{"compound": "OsCu8Si3Se12 (-133) surface", "space_group": "P1", "method": "DFT (r2SCAN)", "remark": "may be polar", "γ_surf [J/m2]": 0.37}
{"compound": "Ir2OsW", "space_group": "Cmcm", "method": "DFT (r2SCAN)", "transport spin polarisation P_t (negative for minority spin) [%]": 0.00, "minimum plasma energy ħω_p over all directions [eV]": 4.30, "max. eigenvalue of the ω_p tensor [eV]": 4.69, "electron mean free path–resistivity product λρ_0 [10⁻¹⁶ Ω m²]": 14.1, "resistivity times electron mean free path along the axis where the product is smallest [10⁻¹⁶ Ω m²]": 12.5, "highest ρλ among the transport axes [10⁻¹⁶ Ω m²]": 16.0}
{"compound": "WPt3", "space_group": "R-3m", "method": "DFT (r2SCAN)", "mass density [g/cm^3]": 20.74, "cohesive energy per atom [eV atom⁻¹]": 6.38, "Fermi-level density of states [per eV per atom]": 0.934}
{"compound": "ScRb3As2", "space_group": "Ibam", "system": "elements: metals", "method": "DFT (r2SCAN)", "minimum anti-site pair energy [eV]": 3.29}
{"compound": "δ′-SrSiO3", "space_group": "P21/c", "method": "DD-RSH-CAM with spin-orbit coupling", "calculated DD-RSH-CAM direct–fundamental gap difference E_g,dir − E_g [eV]": 0.02}
{"compound": "TaHf2Te2", "space_group": "I4/mmm", "method": "r²SCAN+rVV10", "magnetization M [Bohr magnetons per atom]": 0.00}
{"compound": "Be5MnHf3", "space_group": "P-62m", "method": "DFT (r2SCAN)", "G [GPa]": 74, "tensile modulus [GPa]": 185}
{"compound": "Sn2Ta9C6", "space_group": "P-31m", "method": "DFT (r2SCAN)", "calculated energy band gap [eV]": 0.00}
{"compound": "HgAg2SiO4 (100) surface", "space_group": "Fmm2", "method": "r²SCAN+rVV10", "γ_surf [J/m2]": 0.67}
{"compound": "VMg2O3", "space_group": "I4/mmm", "method": "DFT (r2SCAN)", "maximum local moment m_max [Bohr magnetons]": 2.12, "magnetic polarization J [T]": 0.00, "FM stabilisation energy against the most favourable competing order [meV per magnetic atom]": -253}
{"compound": "SnHf3C2Sb (0001) surface", "space_group": "R3m", "method": "DFT (r2SCAN)", "γ_surf [J/m2]": 0.07}
{"compound": "LiMg4RhF12", "space_group": "P21212", "method": "DFT (r2SCAN)", "G [GPa]": 45, "tensile modulus [GPa]": 117}
{"compound": "Sn2InNaSe2S4", "space_group": "C2/m", "method": "r²SCAN+rVV10", "calculated energy band gap [eV]": 1.51}
{"compound": "Zr2MoC3", "space_group": "P63/mmc", "method": "DFT (r2SCAN)", "atomic volume [Å³ per atom]": 11.9}
{"compound": "Sr2C3 (010) surface", "space_group": "C2/m", "system": "sites: 1", "method": "the study of adsorption in the RPA (on RPBE's orbitals and r²SCAN's structures)", "oxygen adsorption energy in the random phase approximation [eV]": -0.39, "sulfur adsorption energy in the random phase approximation [eV]": -1.65, "RPA adsorption energy of O relative to that of S [eV]": 1.26}
{"compound": "L10 FeNi", "space_group": "P4/mmm", "system": "interstitial H", "method": "DFT (r2SCAN)", "E_bind (single H interstitial) [eV]": -0.15, "change in cell volume induced by one extra hydrogen atom [Å^3]": 2.1, "M_tot(host cell + one H atom) − M_tot(host cell) [Bohr magnetons]": -0.08, "net moment loss −ΔM on addition of one H atom [Bohr magnetons]": 0.08}